Calculated properties

With HSE06 on r2SCAN+rVV10 geometries, we obtain for cation–anion co-doped tetragonal Hf0.5Zr0.5O2 (P42/nmc) with Al on 6.25% of cation sites and F on 3.12% of anion sites (stress-free, one quasi-random Hf15Zr15Al2O62F2 cell) (remark: not checked against measurements) an offset of the highest occupied level from that of the polar Pca2_1 phase, aligned at the anions of -0.06 eV and a conduction band minimum relative to that of the polar Pca21 phase (aligned at the anions) of 0.03 eV.
Calculations on monoclinic P21/c Hf0.5Zr0.5O2 co-doped with Ca (3.12%) and W (3.12%) on the cation sublattice (stress-free, one quasi-random Hf15Zr15CaWO64 cell) with r2SCAN+rVV10 yield a mean static relative permittivity at constant strain of 19.1, a lowest principal static dielectric constant at constant strain of 15.5, a median principal value of the static relative permittivity tensor, constant strain of 20.1 and a maximum principal value of the clamped static dielectric tensor (constant strain) of 21.7.
Calculations on the reaction Hf-O + H2 → Hf-H + H-O of one molecule with one Hf-O bond in HfAl2O5 glass (at one 2 Å bond picked as typical, with the attacked Hf bonded to 7 O, and the leaving O to 1 Al and 2 Hf at angles of 103° and 121° to the bond) with rev-vdW-DF2 on r2SCAN+rVV10 geometries (remark: the same calculation in r2SCAN+rVV10 missed its lab check on reaction energies; a learned potential made the glass; the search is unsure in glasses with a metal; the attacked bond doesn't fully break) yield a product-state energy with the free molecule plus empty glass as the zero of energy (negative = more stable) of 1.76 eV.
With r2SCAN+rVV10, we obtain for a Cl atom (bonded to Al of the surface) of reacted WCl6 (split into Cl5OW (with O from the slab, on Al) and Cl (on Al)) on clean (0001)-oriented α-Al2O3 surface (coverage 0.73 per nm²) (remark: other products may be lower) a length of the Cl-Al bond to the substrate of 2.11 Å and a vertical distance above the highest heavy atom of the adsorbate-free surface of 2.9 Å.
With PBE0-D3(BJ)//ωB97X-D3(BJ), we obtain for the gas-phase dissociative electron attachment e⁻ + MgCp(SiMe3) → MgCp + SiMe3⁻ (remark: not checked against measurements) a thermodynamic threshold energy at 0 K of 1.64 eV.
Calculations on S migration by the interstitial mechanism in rhombohedral LaAlO3 in R-3c (path: the lowest for long-range travel along one line, charge +2) with PBEsol (remark: rough, as the host's stress is far from linear; a rival form or path lies close; an unconfirmed saddle; not checked against measurements) yield a pressure derivative of the migration barrier, dE_m/dP of 4.4 Å3, a biaxial strain sensitivity of the activation energy for migration, (001) plane, tension positive of -178 meV/%, a smallest signed change in migration barrier per unit tensile strain over all orientations, uniaxial stress along [100] of -62 meV/% and a highest change in migration barrier per unit tensile strain over all orientations, uniaxial stress along [100] of 6 meV/%.
Calculations on an O atom (bonded to 3 Ga and 1 Zn; to 2 Ga and 2 Zn without the defect; 3.82 Å from the defect) at an O vacancy (charge 0; the missing O was bonded to 2 Ga and 2 Zn; nearest metals Zn at 2.1 Å, Ga at 2.2 Å, Ga at 2.2 Å, Zn at 2.3 Å and Ga at 3.5 Å) in amorphous gallium zinc oxide with an atomic Ga:Zn ratio of 2:1 with r2SCAN (remark: not checked against measurements; a learned potential made the glass; with the core hole its sign may differ) yield a ΔE_B(O 1s, initial state) with respect to the pristine-film O average of -0.58 eV and an O 1s BE shift (initial state only, same atom, defective minus pristine) of -0.31 eV.
Calculations on the reaction Zr-O + CH3OH → Zr-OCH3 + H-O of one molecule with one Zr-O bond in ZrO2 glass (at one 2.18 Å bond picked for a low product, with the attacked Zr bonded to 6 O, and the leaving O to 4 Zr at angles of 100°, 103° and 106° to the bond) with PBE0-D3(BJ) on r2SCAN+rVV10 geometries (remark: barely checked against measurements; a learned potential made the glass; other bonds change too; probably about 0.2 eV too low, to judge by coupled cluster on molecules; the search is unsure in glasses with a metal; the attacked bond doesn't fully break) yield a transition-state energy relative to the gas-phase molecule and pristine glass of 1.81 eV and an activation barrier ΔE‡ referenced to the molecule's most stable precursor state at the bond of 1.43 eV.
With r2SCAN on r2SCAN+rVV10 geometries, we obtain for HfS2, P-3m1 phase, with 4.17% of Hf replaced by V (6.2 × 10^20 cm^-3) (bulk layered crystal, periodic array of neutral dopants, at the undoped r2SCAN+rVV10 lattice, no spin-orbit coupling) (remark: not checked against measurements) a conduction electron group velocity as a fraction of the undoped band's at the filling level for one electron per dopant atom, corrected for folding by the dopant superlattice of 0.95, a Bloch spectral weight of the unfolded CB where E_F would lie if each dopant donated one electron of 73 %, a fraction of conduction-band weight on vanadium at the level one electron per dopant would fill to of 8.6 % and a projection of the pristine host conduction band onto the atom the dopant replaces, at the Fermi energy assuming one electron per dopant of 3.4 %.
With HSE06 on r2SCAN geometries, we obtain for an In atom (neighbours O at 2.08, 2.09, 2.17, 2.26, 2.28 and 2.28 Å; nearest metal Zn at 3.01 Å; 2.67 Å from the defect) at interstitial H (charge +1; as a hydroxyl; nearest metals Zn at 2.4 Å, Zn at 2.5 Å, In at 2.6 Å, In at 2.7 Å and In at 2.7 Å) in amorphous In-Zn oxide (In:Zn = 1:3) (remark: such values missed their lab check, which had only other elements; a learned potential made the glass) a ¹¹⁵In nuclear quadrupole coupling constant (C_Q) of -239 MHz and a η (EFG) of 0.29.
With PBEsol on rescaled r2SCAN geometries, we obtain for a free-standing 3.08 nm thick (111) film of Rh in Fm-3m (14 atomic layers, with 8 O atoms/nm² adsorbed in an ordered layer on the top face) (remark: not checked against measurements) an adsorption energy per O atom relative to ½ O2 (negative = bound, no ZPE) of -2.08 eV.
Calculations on Ni interstitial at the C core of the vacancy-type Frank partial in silicon carbide in P6_3mc (4H polytype, Burgers vector 1/4[0001], line along ⟨11-20⟩, fault plane (0001), lowest core structure found, one defect per 12.3 Å of line) with HSE06 on r2SCAN geometries (remark: the same calculation in r2SCAN missed its lab check in Si; the clean core has a lower form, which was corrected for; the core shifts or is rebuilt, so it depends on the defects' spacing) yield a defect–dislocation interaction energy, attraction counted as positive, Fermi energy 0.74 eV above the valence band edge of 4.53 eV and a defect–dislocation interaction energy, attraction counted as positive, Fermi energy 2.27 eV above the valence band edge of 3.68 eV.
Calculations on ZrCl3(NiPr2) → ZrCl2(NiPr2) + Cl (gas phase) with PBE0-D3(BJ)//ωB97X-D3(BJ) (remark: not checked against measurements) yield a bond strength (BDE, 0 K) of 5.06 eV.
With LAK with a full core hole on r2SCAN geometries, we obtain for an O atom (neighbours Zn at 1.92 Å (which has 4 O), Zn at 1.97 Å (4 O), Zn at 1.98 Å (5 O), Zn at 2.25 Å (5 O)) in amorphous gallium zinc oxide with an atomic Ga:Zn ratio of 1:5 (defect-free, quenched sample 7, rearranged to a lower form, 1 eV broadening, energy scale calibrated to ZnO's measured peak) (remark: such values missed their lab check; a learned potential made the glass) an O K-edge XANES onset energy at σ = 0.25 Mb of 531.72 eV, an O K-edge XAS centroid (528–548 eV) of 538.71 eV, a location of the 1st of 2 maxima in the O K-edge absorption cross-section of 534.2 eV and an O K-edge photoabsorption peak location (no. 2 of 2) of 542.2 eV.
With rev-vdW-DF2, we obtain for HiPr-amd adsorbed on Al/Cu-terminated η2-CuAl(001) (axes b < c < a) (HiPr-amd: N,N'-diisopropylacetamidine) a change in zero-point energy upon adsorption of 0.02 eV, a q_Bader(ads) of -1.57 e, a ΔΦ upon adsorption (1 adsorbate per 1.48 nm²) of -0.57 eV and a highest adsorbate normal-mode frequency (harmonic approximation) of 3219 cm⁻¹.
With PBEsol, we obtain for the band of the O-H stretch of weakly hydrogen-bonded OH bonded to Si (the higher in wavenumber of 2 such; 2 modes per cell) at the reacting site before the step O-SiMe3* + WF6 → O-WF5* + SiMe3F (earlier: SiMe3(NMe2) binds at O-H and loses NMe2 as HNMe2) on SiO2(101) (α-cristobalite, 4.9 single silanols/nm²) (1.6 nm² cell) (remark: such values missed their lab check in r2SCAN+rVV10) a harmonic freq. (intensity-weighted avg.) of 3575 cm⁻¹.